According to r²SCAN+rVV10, ZrO2:Ba (Pca2₁, 3.12% cation-site substitution, 1.56% of O sites vacant for charge balance) ((111) film at +2% biaxial strain, one quasi-random Zr31BaO63 cell) has an average effective coordination number of Ba of 7.0, an average bond length l_av of Ba of 2.614 Å, an average effective coordination number of Zr of 6.5, an average bond length l_av of Zr of 2.150 Å, an average effective coordination number of O of 3.3 and an average bond length l_av of O of 2.151 Å.